Computed values

r²SCAN predicts that Ti$_{4}$VC$_{5}$ (No. 12) has an incompressibility of 275 GPa.

r2SCAN+rVV10 gives CsNaPdP$_{2}$ (No. 63) an incompressibility of 32 GPa.

r²SCAN gives RhTl$_{3}$ (No. 62) an incompressibility of 48 GPa.

r²SCAN gives Ti$_{5}$B$_{4}$C$_{3}$ (No. 164) an incompressibility of 257 GPa.

r²SCAN gives UMn2 (Fd-3m) an incompressibility of 68 GPa.

r²SCAN predicts that W2CuGaAl4 (P-4m2) has an incompressibility of 168 GPa.

r2SCAN+U predicts that Tl3Cu2V2O8 (P-1) has an incompressibility of 30 GPa.

r²SCAN predicts that Pb$_{4}$Al$_{6}$O$_{12}$Te (No. 217) has an incompressibility of 93 GPa.